Computed values

rhombohedral Ti<sub>6</sub>CN<sub>6</sub> (R-3, No. 148); r2SCAN; volumetric mass density 4.85 g/cm³; energy relative to the most stable decomposition products 116 meV atom⁻¹; cohesive energy per atom 6.63 eV per atom; DOS at E<sub>F</sub> 0.26 per eV per atom